Calculated properties

- In3PtZr4 in P4/mmm: r²SCAN+SOC density of states within about 0.2 eV of the Fermi level 0.658 states/eV per atom
- C4H6N4O3S2 in P-1, (100) in-plane biaxial strain of -0.5%: r²SCAN+D3(BJ) (remark: doubtful) mean electron effective mass 3.09 electron masses
- ZrTaCoSi2 in I-4m2: DFT-LDA density of states within about 0.2 eV of the Fermi level 0.887 states/eV per atom, spin polarisation near the Fermi level -0.72 %, largest spin moment on one atom 0.846 μB
- SnSiO4 in R3m: HSE06 hybrid DFT mean distance to the nearest neighbour 1.697 Å, lattice constant a 10.95 Å, lattice constant c 13.35 Å